With r2SCAN+SOC, we obtain for BeHg3TeS3 (space group R3m) a formation energy of -0.4 eV per atom. With WC, we obtain for TaAgAl (space group I4mm) (on the lattice of TaPtAl) a density of states within about 0.2 eV of the Fermi level of 0.455 states/eV per atom and a mean Fermi velocity of 4.424 10⁵ m/s. With r2SCAN, we obtain for HgAuCsTe2 (space group No. 67) a hole mass (harmonic mean over directions) of 0.568 m_e. With WC, we obtain for PbCdBa (space group No. 194) (remark: doubtful: it relaxed to a cell whose proportions differ from the given one's by over 8%) a theoretical band gap of 0.0 eV. With PBEsol, we obtain for ordered ZnS0.6Te0.4 (space group No. 160) a volume of 23 Å³ per atom. Calculations on Bi7SbSe12 (space group No. 6) with r2SCAN+D3(BJ) yield a mean electron effective mass of 0.42 electron masses. Calculations on ZrBi2ZnO6 (space group No. 146) with PBEsol yield a mean electron effective mass of 0.72 electron masses. Calculations on Si7C5 (space group P31m) with Tersoff (force field) yield a bulk modulus of 297 GPa. With PET-OMAD-S (machine-learned potential), we obtain for GaMo2C (space group No. 187) a volume of 13 Å³ per atom. Calculations on WZr2Si2 (space group No. 127) with PET-OMat-S (machine-learned potential) yield a formation energy of -0.7 eV per atom. Calculations on BaNi2Ga2 (space group I4/mmm) with PBEsol yield a formation energy of -0.3 eV per atom. With MACE-MPA-0 (machine-learned potential), we obtain for GaAlMnTi (space group No. 139) a shear modulus (Hill average) of 65.24 GPa, a Young's modulus (Hill average) of 165.9 GPa, a highest zone-centre vibration of the computed cell of 277.2 cm⁻¹, an energy of mixing from TiMnAl2 and TiMnGa2 in the P4/mmm structure of 0.023 meV/atom, a Poisson's ratio (Hill average) of 0.271 and a longitudinal speed of sound in a polycrystal of 6.094 km/s.